Simulation summary

(0001)-oriented β-Si3N4 with surface concentrations of 6.0 × 10¹⁴ NH2/cm² and 6.0 × 10¹⁴ NH/cm², Hf atom (in Cl2Hf; bonded to 2 Cl, and to 4 N of the surface) of the adsorbed product of the step N-H* + N-HfCl3* → (N)2HfCl2* + HCl (earlier: HfCl4 binds at N-H and loses Cl as HCl), coverage 0.67 per nm² | PBEsol ΔSCF on r2SCAN+rVV10 geometries (remark: its lab check passed, but had no case like this; its calibration, in a metal, may not carry over; the product may have lower forms; less sure for a transition metal in a compound) | Hf 4f7/2 core ionization energy (relative to the vacuum level of the surface with no adsorbate, calibrated using one experimental peak) 19.72 eV
hydroxylated monoclinic HfO2(-111), with 2.3 terminal OH and 2.3 bridging OH per nm², surface Hf atom (bonded to 6 O, and to F of the adsorbate; 1.8 Å below the adsorbate-free surface's top heavy atom) beside intact adsorbed XeF2, coverage 0.76 per nm² | HSE06 ΔSCF on r2SCAN+rVV10 geometries (remark: its lab check passed, but had no case like this; its calibration, in a metal, may not carry over; at best metastable, as a reacted form is lower; less sure for a transition metal in a compound) | Hf 4f7/2 core ionization energy (relative to the vacuum level of the surface with no adsorbate, calibrated using one experimental peak) 21.55 eV